Rh6SbTa (space group P4/mmm) (2:2 superlattice) was studied in optB88-vdW (remark: doubtful: it includes the strain energy of another functional's geometry), where its E_f equals -0.36 eV per atom.